MgO, interstitial Cl atom ($\mathrm{Cl_{i}}$) / DFT (r2SCAN) (remark: the guest may have taken a host atom's site; this charge state isn't settled) / nearest-neighbour distance d$_{NN}$ of Cl (neighbour: Mg), charge +2: 2.31 Å